Calculations on ScGa2AlN4 (P3m1) with PET-OMAD-S (machine-learned potential) (remark: without LO-TO splitting) yield a highest zone-center phonon of 737 cm⁻¹.